DFT results

PBEsol run on Ca2Y2CAs2 [P-6m2, #187] finished: lowest optical phonon at the zone centre (negative if imaginary) = 76.91 cm⁻¹
PBE run on YSc2In2N5 [C2/m] finished: lowest optical phonon at the zone centre (negative if imaginary) = 108.9 cm⁻¹